First-principles data

Task: estimate the LAK on r²SCAN geometries result for a Zn atom (bonded to 4 O; 1.66 Å from the defect) at an O vacancy (charge 0; the missing O was bonded to 1 In and 3 Zn; nearest metals Zn at 1.7 Å, Zn at 1.9 Å, In at 2.0 Å, Zn at 2.5 Å and Ga at 3.5 Å) in amorphous form of InGaZnO4 (remark: such values missed their lab check; a learned potential made the glass; it may ionize in a larger cell).
Answer: quadrupole coupling C_Q of ⁶⁷Zn -16.9 MHz